Computed values

## amorphous InGaZnO4 (cooled at 270 K/ps), O atom (bonded to 2 In and 1 Ga; 3.26 Å from the defect) at an O vacancy holding one H (charge +1; as H on metal; the missing O was bonded to 2 In and 2 Zn; nearest metals Zn at 1.7 Å, Zn at 2.0 Å, In at 2.1 Å, In at 3.0 Å and In at 3.5 Å)
r2SCAN results
remark: such values missed their lab check; a learned potential made the glass
quadrupole coupling C_Q of ¹⁷O: 4.75 MHz
field-gradient asymmetry η: 0.33